Calculated properties

gaseous W(PF3)4, name: tetrakis(trifluorophosphine)tungsten / ωB97X-D3(BJ) / shortest centre–ligand W–P bond distance 2.215 Å / longest centre–ligand distance r_max(W–P) 2.338 Å / smallest angle between two W–P bonds at the same W atom 88 degrees / largest P–W–P bond angle 180 degrees